formula, symmetry, method, result
W5Si3, I4/mcm, "r2SCAN, intrinsic part, bands filled at 300 K", r²SCAN intrinsic SHC for a spin current polarized along its flow direction 160 ħ/e S/cm; r2SCAN SHC -160 ħ/e S/cm
SrAg2Si2, I4/mmm, "r2SCAN, with independent particles", film extinction coefficient at 248 nm 2.22; index of refraction of the film at 248 nm 1.57